First-principles data

formula & symmetry & case & lab value & method & remark & surface energy [J/m²] \\
\hline
B37N35 & Cm & (010) surface & - & DFT (r2SCAN) & - & 5.41 \\
(001) TiSc$_2$O$_5$ surface & P2$_1$/m & - & - & DFT (r2SCAN) & - & 0.91 \\
(01-12) NiLaO$_3$ surface & R-3c & - & - & DFT (r2SCAN) & - & 1.68 \\
(100) ZnPt$_4$ surface & I4/m & - & - & DFT (r2SCAN) & - & 1.79 \\
(114) Ni$_3$Hf surface & I4/mmm & no spin & - & DFT (r2SCAN) & - & 2.26 \\
(101) ordered Mg$_{0.5}$Hg$_{0.5}$S surface & I-42d & - & - & DFT (r2SCAN) & - & 0.54 \\
silicon carbide (SiC) & Pa-3 & (210) surface & SiC (phase not stated): mean surface energy = 2.8 J/m² (ceramic) & DFT (r2SCAN) & - & 2.01 \\
(21-30) Pd$_9$Hf$_3$K$_2$As$_3$P$_4$ surface & P-6 & - & - & r2SCAN+rVV10 & perhaps lowered by a distortion & 1.14 \\
(321) TlSe-type thallium indium ditelluride surface & - & - & - & DFT (r2SCAN) & - & 0.24 \\
VBO4 & I-4 & (100) surface & - & DFT (r2SCAN) & - & 0.27 \\
(0001) GdNaCs$_2$HF$_5$ surface & P3m1 & - & - & DFT (r2SCAN) & - & 0.37 \\
Ag3NbS4 & P-43m & (100) surface & - & r2SCAN+rVV10 & - & 0.44 \\